Calculated properties

We ran ωB97X-D3(BJ) on gaseous GeF(OH) (name: fluoro(hydroxo)germanium) and found that its Ge–F distance is 1.770 angstrom, its Ge–O distance is 1.771 angstrom and its fluorine–germanium–oxygen angle is 97 degrees.